Computed values

BCa48Ge7O64 [Fm-3m, cubic] by HSE06 hybrid DFT -> theoretical band gap 0.00 eV
zircon-type BNbO4 by QSGW -> theoretical band gap 5.43 eV
Ca15Sb16ScSr8 [Cm, monoclinic] by HSEsol -> theoretical band gap 0.37 eV
Gd5Li [Pmma, orthorhombic] by r2SCAN meta-GGA -> theoretical band gap 0.00 eV